DFT results

OFR2 gives V4ZnAlC2 (P-6m2) (+2% uniaxial strain along [1-100]) a calculated bandgap energy of 0.00 eV.
HSE predicts that AuYSrS3 (Cmcm) has a calculated bandgap energy of 2.46 eV.
rVV10 gives C8H6O4S2W (P-1) a calculated bandgap energy of 1.68 eV.
HSE predicts that CrB-type YGe has a calculated bandgap energy of 0.00 eV. Experiment gives it a band gap of 0 eV (metallic, no gap).
r2SCAN+D3(BJ) predicts that O1-NiO2 (P-3m1) has a calculated bandgap energy of 1.31 eV.
r2SCAN+D3(BJ) predicts that CCl3F3Si (C2/m) (+1.6% [100] uniaxial strain) has a calculated bandgap energy of 6.85 eV.
r2SCAN+rVV10 gives Ba4PtPd (C2/m) a calculated bandgap energy of 0.00 eV.
HSE gives Sn4Y6CdMg (P4/mmm) a calculated bandgap energy of 0.00 eV.